Formula & Space group & Theory & Volume [Å^3/atom] \\
\hline
NbOF3 & P212121 & r²SCAN+D4 & 13 \\